First-principles data

TeSe$_{5}$ (P1, #1)
functional: HSE06@PBE
computed widest gap near the Fermi level: 1.345 eV
computed gap between filled and empty levels: 1.345 eV

Zn$_{2}$HgTe$_{3}$ (P3m1, #156), (11$\bar{2}$0) surface, film thickness 4.4 Å
functional: DFT-PBEsol
electron affinity: 3.42 eV

HfGeSi4N8 (Pm)
functional: DFT-PBE
electron effective mass: 0.89 electron masses

Si$_{4}$GeC$_{3}$ (P$\bar{4}$3m, #215), Sb$_{C}$, 1 in every 12 substituted
functional: DFT-PBE
lattice constant a: 4.776 Å
mean distance from the doped site to its 4 nearest neighbours: 2.498 Å
change in volume per atom: 5.853 %

Zr$_{4}$HfO$_{10}$ (I4/m, #87)
functional: DFT-PBE
remark: doubtful
hole mass (harmonic mean over directions): 0.701 m_e

1T-hafnium diselenide, two-dimensional (2D) nanosheet, 2 monolayers
functional: optB88-vdW
electron affinity: 5.18 eV

Zn$_{2}$HfGe (P4/mmm, #123), C$_{i}$ (q = 0), 32-site supercell, all Δμ = 0 relative to the elemental phases
functional: DFT-PBE
remark: doubtful: it includes the strain energy of another functional's geometry
formation energy: 1.18 eV

GeSiO$_{4}$ (P2$_{1}$, #4), (001) surface, film thickness 21.1 Å
functional: DFT-PBEsol
surface energy: 1.58 J/m²

rock-salt KCl (Fm-3m), (110) surface, 13.3 Å film
functional: DFT-PBEsol
electron affinity: 1.36 eV
measured: KCl (Fm-3m): electron affinity 0.413 eV

palladium(II) bromide (C2/c, #15), Te$_{Br}$, 4.17% Te substitution
functional: PBE+D3(BJ)
lattice constant a: 12.69 Å
lattice constant b: 3.927 Å
lattice constant c: 6.597 Å
mean distance from the doped site to its 2 nearest neighbours: 2.521 Å
change in volume per atom: -0.099 %

ScGa$_{5}$N$_{6}$ (R3, #146), N$_{i}$ (q = 0), periodic cell with 24 atoms
functional: DFT-r2SCAN
largest shift of a host atom: 0.594 Å

greenockite (cadmium sulfide), V$_{S}$ (q = 0), -1.6% biaxial strain in the (0001) plane, 36-atom supercell
functional: DFT-PBE
mean outward shift of the defect site's first shell of neighbours: -0.231 Å
largest shift of a host atom: 0.621 Å